Formula  Symmetry  Functional  Remark  Energy of formation [eV per atom]
TaWNiCu  Pmmm  DFT (r2SCAN)  -  0.11
Zr₃Co₄Zn  R3̄m  DFT (r2SCAN)  -  -0.28
MoRh2Zn  I4/mmm  hybrid DFT (HSE06)  doubtful: it includes the strain energy of another functional's geometry  -0.31
InGaSSe  P6₃mc  rVV10  -  -0.55
SrCaCd₄O₆  C2  DFT (r2SCAN)  -  -1.87
CsIF₂  P6₃/mmc  DFT-LDA  -  -2.17
BeCd₄SSe₄  Imm2  DFT (PBEsol)  -  -0.58
TaTiMoS₆  P3m1  r2SCAN+rVV10  -  -1.25
Cr5Pb  Cmmm  MACE-MPA-0 (machine-learned potential)  -  0.51
LaPdInGa₂  I4̄m2  SevenNet-l3i5 (machine-learned potential)  -  -0.67
NaMgHgSb  F4̄3m  r2SCAN+rVV10  -  -0.37
ordered TiSi₀.₅Ge₀.₅  Pmmm  TPSS  doubtful: it includes the strain energy of another functional's geometry  -0.55
IrPt₇  Fm3̄m  DFT (r2SCAN)  -  0.05
TiAu₂  I4/mmm  PET-OMat-S (machine-learned potential)  -  -0.47
BAsO4  F-43m  DFT (PBEsol)  -  -1.54
Ba₂Se₃  P1̄  rVV10  doubtful: it includes the strain energy of another functional's geometry  -1.62
CdZn₄Se₄Te  Cm  PET-OMAD-S (machine-learned potential)  -  -0.59
BSe  Fmm2  r2SCAN+rVV10  -  -0.20
Ir2SnGeSe8  P-1  r2SCAN+D3(BJ)  -  -0.34
ScIn2N3  P-3m1  DFT (PBEsol)  -  -0.60
SrAgZnGa₂  I4̄m2  GAM  -  -0.08
Mg₂HgZnTe₄  P3m1  TPSS  doubtful: it includes the strain energy of another functional's geometry  -0.58
TiTa₂Sb  P4₂/mmc  DFT (r2SCAN)  -  -0.22
In3Al4P3As4  R3m  mBEEF  doubtful: it includes the strain energy of another functional's geometry  -0.50